Computed values

Y2Ni2Pt5Zn (P4/mbm) / r2SCAN / maximum ρλ over the transport axes: 21.0 ×10⁻¹⁶ Ω m² / charge-current spin polarization P_j: 3 %
Li4Ba2InBi3 (P-4m2) / r²SCAN+rVV10 / formation energy: -0.76 eV/atom
Sr3Mg4Sn4 (#71) / r2SCAN / ε_2 at 0.5 eV excluding the intraband (Drude) term: 1.7 / ε_2 at 0.75 eV excluding the intraband (Drude) term: 1.9 / ε_2 at 1 eV excluding the intraband (Drude) term: 3.2 / ε_2 at 1.25 eV excluding the intraband (Drude) term: 6.7 / ε_2 at 1.5 eV excluding the intraband (Drude) term: 11 / ε_2 at 2 eV excluding the intraband (Drude) term: 27
Ti5VPd4 (#123) / r2SCAN / Ti 3d contribution to N(E_F) in states per eV per Ti atom: 1.10 / V 3d contribution to N(E_F) in states per eV per V atom: 0.90 / Pd 4d contribution to N(E_F) in states per eV per Pd atom: 0.27